Computed values

| Compound | Case | Theory | d$_{min}$(Hf-Mo) at the Hf solute [angstrom] | net Bader charge of the Hf solute [e] | Voronoi cell volume of the Hf solute [Å³] |
|---|---|---|---|---|---|
| Hf at the bcc Mo Σ13 (431)[$\bar{1}$11] symmetric tilt boundary | most favorable segregation site, 1 solute per 1.01 nm² | r²SCAN | 2.78 | 1.31 | 18.8 |